Computed values

According to CCSD(T)//ωB97X-D3(BJ), gaseous SnCl(NH2) (name: amidochlorotin) (remark: not checked against measurements) has an ionization energy without geometry relaxation of 9.75 eV, an adiabatic IE of 9.10 eV, an EA_vert of 0.46 eV, an adiabatic electron affinity (AEA) of 0.84 eV and a vertical electron detachment energy of the anion of 1.43 eV.
According to CCSD(T)//ωB97X-D3(BJ), gaseous ZnMe(OSiH3) (name: methyl(siloxo)zinc) (remark: not checked against measurements) has an ionization energy without geometry relaxation of 10.57 eV, an adiabatic IE of 10.02 eV, an adiabatic electron affinity (AEA) of 0.06 eV and a vertical electron detachment energy of the anion of 1.11 eV.
At the B2GP-PLYP-D3(BJ)//ωB97X-D3(BJ) level, gaseous TeH(OSiMe3) (name: hydrido(trimethylsiloxo)tellurium) (remark: not checked against measurements) shows an ionization energy without geometry relaxation of 8.28 eV, an adiabatic IE of 7.93 eV, an adiabatic electron affinity (AEA) of 1.03 eV and a vertical electron detachment energy of the anion of 2.26 eV.
According to r2SCAN-D4//ωB97X-D3(BJ), gaseous ScO(OH) (name: hydroxooxoscandium) (remark: not checked against measurements) has an ionization energy without geometry relaxation of 9.35 eV, an adiabatic IE of 8.67 eV, an EA_vert of 0.87 eV, an adiabatic electron affinity (AEA) of 1.00 eV and a vertical electron detachment energy of the anion of 1.02 eV.